Tl2AgScCl6 (I4/m) was studied in r²SCAN+rVV10, where its effective mass of holes in the a–b plane equals 1.5 m_e.

Within r²SCAN+rVV10, C2H10N2Nd2O16S4 (P-1) is found to have a modulus of rigidity (G) of 21.6 GPa, a Young's modulus of 56.4 GPa, a Poisson's ratio ν of 0.30, a ρ of 3.31 g/cm³, a bulk modulus B of 45.9 GPa and an A^U of 1.3.